compound	system	functional	effective number of nearest neighbors of La	average bond length of La [Å]	effective number of nearest neighbors of Hf	average bond length of Hf [Å]	effective number of nearest neighbors of Zr	average bond length of Zr [Å]
antipolar orthorhombic (Pbca) Hf0.5Zr0.5O2 with La on 6.25% of cation sites, compensating vacancies on 1.56% and uncompensated vacancies on 3.12% of O sites	unstressed, disorder represented by a single Hf15Zr15La2O61 quasirandom cell	r2SCAN+rVV10	6.1	2.416	6.5	2.130	6.5	2.145